Computed values

formula	space group	case	method	calculated VBM–CBM gap [eV]	experiment
beta-SnS	Cmcm, #63	-1% equibiaxial strain in (010)	evGW@r²SCAN	0.6	unstrained SnS (orthorhombic, Pnma): band gap 1.08 eV